Q: What does DFT-r2SCAN give for TiPdAl (P63/mmc) (-1% biaxial strain in the (0001) plane)?
A: The DOS within ~0.2 eV of E_F is 0.724 states/eV per atom, the E(ε) − E(0) is 2.299 meV per atom and the average in-plane normal stress (+ tensile, − compressive) is -2.547 GPa.

Task: estimate the r²SCAN+SOC result for Co2RuSi2 (I4/mmm) (+1% (001) biaxial strain).
Answer: DOS within ~0.2 eV of E_F 1.147 states/eV per atom

Task: estimate the DFT (LDA) result for InN2SiTi4 (P-6m2).
Answer: DOS within ~0.2 eV of E_F 0.510 states/eV per atom

Q: What does DFT (LDA) give for Sc2IrCu (Fm-3m) (+1.6% biaxial strain in the (110) plane)?
A: The DOS within ~0.2 eV of E_F is 0.620 states/eV per atom and the Fermi-surface average of v_F is 4.678 10⁵ m/s.